According to r²SCAN+D3(BJ), Sr4SeS3 [#221] has a CBM effective mass of 0.40 m_e.